{"compound": "Ni20Mg3P6", "space_group": "No. 225", "method": "DFT-PBE", "a [Å]": 11.09, "measured": "a = 11.113 Å (C6Cr23 type)"}
{"compound": "Pt2Ti2SiGe", "space_group": "No. 115", "system": "uniaxially strained by -3.6% along [100]", "method": "AM05", "E_strained − E_unstrained [meV atom⁻¹]": 12.81, "uniaxial stress (+ tensile, − compressive) [GPa]": -6.417}
{"compound": "AlRu2Nb", "space_group": "No. 123", "system": "applied [110]–[001] shear of +2.25%", "method": "PET-OMAD-S (machine-learned potential)", "lowest optical-branch frequency at the BZ center (negative for an imaginary mode) [cm⁻¹]": 161.7}
{"compound": "Co3Ag", "space_group": "I4/mmm", "system": "spins alternating (100) planes", "method": "DFT-PBE", "cell volume per atom [Å³/atom]": 13}
{"compound": "PbGeP2", "space_group": "No. 160", "system": "6 GPa", "method": "rev-vdW-DF2", "cell volume per atom [Å³/atom]": 23}
{"compound": "GaInCu2O4", "space_group": "No. 164", "method": "DFT-PBE", "remark": "doubtful", "hole eff. mass (directional harmonic avg.) [m_0]": 3.123}
{"compound": "CoCr2As2O10", "space_group": "P21/c", "method": "PBE+U", "a [Å]": 6.546, "lattice parameter b [Å]": 7.843, "length of lattice vector c [Å]": 7.267, "angle β between the conventional lattice vectors a and c [deg]": 90.90}
{"compound": "PtCu2", "space_group": "P-3m1", "method": "SCAN", "density of electronic states g(E) within roughly 0.2 eV on either side of the Fermi level [states/eV per atom]": 0.349, "average band velocity magnitude at EF [10⁵ m/s]": 8.516}